DFT results

* As₂Te₃ (arsenic tritelluride), 2D slab, +4.8% biaxial strain in its plane: r2SCAN hole mass (harmonic mean over directions) 0.566 m_e, energy relative to the unstrained cell 23.96 meV/atom, mean in-plane stress, positive in tension 1.691 N/m